When AcMgCdAl2 (space group I-4m2) is calculated with r2SCAN, the E_f is -0.35 eV atom⁻¹.
When antiperovskite Ca3BiN (space group Pm-3m, #221) is calculated with phonons at Γ and the response to a field (r²SCAN), the low-frequency dielectric constant used as input to AMSET is 24.1 and the effective polar optical phonon energy is 35 meV.
When V3SiB4(001) (space group Pmmm, #47) is calculated with PBEsol, the E_surf is 1.81 J/m².
We ran r2SCAN on L12 TiPd3 and found that its square root of the Fermi-surface average of v_F² is 3.57 10⁵ m/s, its intraband plasma frequency for a-axis polarisation is 2.63 eV, its b-axis plasma energy ħω_p is 2.63 eV and its intraband plasma frequency for c-axis polarisation is 2.63 eV.